Simulation summary

Calculations on gaseous Fe(C17H29)(C7H19Si2) (C17H29 has SMILES CC(C)(C)c1cc(C(C)(C)C)[c-](C(C)(C)C)c1, C7H19Si2 has SMILES C[Si](C)(C)[CH-][Si](C)(C)C) (from the crystal with space group P21/c, 4 formula units per primitive cell) with r²SCAN on an unrelaxed geometry taken from a crystal yield an energy difference E(S = 1) minus E(S = 2) of 92 kJ/mol and an energy difference E(S = 0) minus E(S = 2) of 196 kJ/mol.